Computed values

dinickel silicide in Fm-3m, cubic by DFT (LDA) -> D(E) averaged from about 0.2 eV below to about 0.2 eV above EF 0.661 states/eV per atom, mean magnitude of the group velocity on the Fermi surface 4.439 10⁵ m/s
Cd2Zn3S2Se3 in Imm2 by hybrid DFT (HSE06) -> calculated minimum direct band gap 2.020 eV
YCo2SiAs in I4mm, on the lattice of YCo2SiP by HISS -> magnetization M 0.30 μ_B/atom
HfMoGe in Pnma, +3% biaxial strain in the (100) plane by DFT (r2SCAN) (remark: without LO-TO splitting) -> ω_max(Γ) 281 cm-1
AlZn2SbSO5 in P1 by DFT-PBEsol -> orientationally averaged effective hole mass (harmonic average) 0.893 m0, Voigt–Reuss–Hill shear modulus 56.81 GPa, Hill Young's modulus EH 148.2 GPa, Poisson's ratio (Voigt–Reuss–Hill average) 0.305, longitudinal sound speed in the polycrystalline material 6.071 km s⁻¹
β-molybdenum monoboride in Cmcm, orthorhombic, (100)-plane biaxial strain: +1.2% by HSEsol -> lowest optical phonon frequency at Γ (imaginary shown as negative) 207.9 cm-1
WMo2STe3Se2 in Cm, monoclinic, (001)-plane biaxial strain: -1.5% by hybrid DFT (HSE06) -> calculated minimum direct band gap 1.864 eV
zirconium dialuminide in P6/mmm, hexagonal, ε_[1-100] = -1.5%, uniaxial by DFT-PBEsol -> lowest optical phonon frequency at Γ (imaginary shown as negative) 140.4 cm-1
In8P7As in P3m1, trigonal by DFT-PBEsol -> V/N 25.7 Å^3/atom
beryllium telluride in P42/mnm, tetragonal, at 2 gigapascals by hybrid DFT (HSE06) -> V/N 22.7 Å^3/atom
Zn5S3SeTe in R3m, rhombohedral by PET-OMat-S (machine-learned potential) -> incompressibility 58 GPa
Mg2Zr3In3 in C222, orthorhombic by hybrid DFT (HSE06) -> calculated energy band gap 0.00 eV